{"formula": "hydroxylated (101) face of α-cristobalite SiO₂ with 4.9 OH nm⁻² present as single silanols", "case": "band of the C-C stretch of CH bonded to two C and Hf (mixed with the bend of CH bonded to two C and Hf; C-C stretch of CH3 bonded to C; the higher in wavenumber of 2 such; one mode per cell) at the reacting site after the step O-H* + Hf(MeCp)2Me(OMe) → O-Hf(MeCp)Me(OMe)* + MeCpH, 1.6 nm² cell", "xc": "r2SCAN+rVV10", "remark": "not checked against measurements; the product may have lower forms", "I_IR per cell (E ⊥ surface) [km/mol]": 2.4}